Computed values

compound & space group & case & functional & result \\
\hline
GaB$_{2}$NP$_{2}$ & No. 156 & - & DFT (PBEsol) & hole mass (harmonic mean over directions) 0.373 m_e; shear modulus (Hill average) 131.8 GPa; Young's modulus (Hill average) 313.1 GPa; elastic constant C11 367.8 GPa; elastic constant C12 70.82 GPa \\
Cd$_{2}$Pb$_{4}$Se$_{5}$Te & No. 164 & +0.75% (0001) biaxial strain & DFT (r2SCAN) & energy relative to the unstrained cell 0.798 meV/atom; mean in-plane stress, positive in tension 0.603 GPa \\
PbGe$_{3}$Si & No. 44 & - & DFT-LDA & volume 25.1 Å³ per atom \\
NiPt$_{2}$Mo & No. 123 & - & SevenNet-l3i5 (machine-learned potential) & elastic constant C44 112.5 GPa; Poisson's ratio (Hill average) 0.333; longitudinal speed of sound in a polycrystal 4.396 km/s; transverse speed of sound in a polycrystal 2.200 km/s; elastic Debye temperature 301.7 K \\
WTiHfSi$_{6}$ & No. 3 & - & DFT (r2SCAN) & electron-phonon coupling constant λ 0.255; electrons' mean free path at 300 K 14.68 nm \\
ScAlB4 & P6/mmm & 1 + 1 superlattice & DFT (PBEsol) & density of states within about 0.4 eV of the Fermi level 0.190 states/eV per atom; shear modulus (Hill average) 132.5 GPa; Young's modulus (Hill average) 325.6 GPa; elastic constant C11 560.6 GPa; elastic constant C12 57.09 GPa; elastic constant C13 45.73 GPa \\
CdCu$_{2}$Sr & No. 166 & - & DFT (PBEsol) & volume 22.0 Å³ per atom \\
ordered HgSe$_{0.25}$Te$_{0.75}$ & No. 115 & - & DFT (PBEsol) & shear modulus (Hill average) 13.85 GPa; Young's modulus (Hill average) 37.61 GPa; elastic constant C11 68.13 GPa; elastic constant C12 26.13 GPa; elastic constant C13 38.73 GPa; elastic constant C33 53.39 GPa \\
InPdTiLi & No. 216 & - & DFT (PBEsol) & volume 15.5 Å³ per atom \\
Ga$_{2}$Ge$_{2}$O$_{7}$ & No. 12 & - & DFT (PBEsol) & lowest optical phonon at the zone centre (negative if imaginary) -26.97 cm⁻¹; mean electronic relative permittivity 3.922; long-wavelength refractive index (mean over directions) 1.980 \\
ordered Ge$_{0.75}$Sn$_{0.25}$ & No. 166 & - & hybrid DFT (HSE06) & calculated band gap 0.00 eV \\
GaZr$_{2}$Sb$_{3}$ & No. 115 & [100]–[001] shear strain: +2.4% & DFT (r2SCAN) & mean distance to the nearest neighbour 2.911 Å; shortest distance from Sb to its first shell of neighbours 2.778 Å; longest distance from Sb to its first shell of neighbours 3.506 Å \\